Simulation summary

compound  symmetry  system  functional  remark  result
quartz (SiO₂)  P3₂21, No. 154  Cuᵢ–B_{Si} complex, defect charge -1, electron spin 1/2, point symmetry ~C2  PBEsol on HSE06 geometries  this charge is never the stable one  total spin population on the B atoms 0.00 electrons; total spin population on the Cu atoms 0.33 electrons; total spin population on the O atoms 0.47 electrons; total spin population on the Si atoms 0.20 electrons
BN  F-43m  vacancy of N, charge +2, spin 1/2, about Td symmetry  DD-PBE0 on HSE06 geometries  -  total spin population on the B atoms 0.81 electrons; total spin population on the N atoms 0.19 electrons
beta-Si₃N₄  P6₃/m, No. 176  O_{N}–B_{Si} complex, -1 charge state, spin-1/2, at the N site with 3 Si neighbors at an average distance of 1.74 Å, near-C1 symmetry  r2SCAN on HSE06 geometries  this charge is never the stable one  total spin population on the B atoms 0.50 electrons; total spin population on the N atoms 0.23 electrons; total spin population on the O atoms 0.01 electrons; total spin population on the Si atoms 0.26 electrons
diamond cubic Si  Fd-3m  B on Si's site next to a vacancy of Si, charge -1, spin 1, about C3v symmetry  PBEsol on HSE06 geometries  -  total spin population on the B atoms 0.01 electrons; total spin population on the Si atoms 2.00 electrons
4H-SiC  -  V_{C}–B_{Si} complex, 4H host, C-sublattice h site and Si-sublattice k site, 0 charge state, spin-1/2, near-Cs symmetry  PBEsol on HSE06 geometries  -  total spin population on the B atoms 0.01 electrons; total spin population on the C atoms 0.28 electrons; total spin population on the Si atoms 0.71 electrons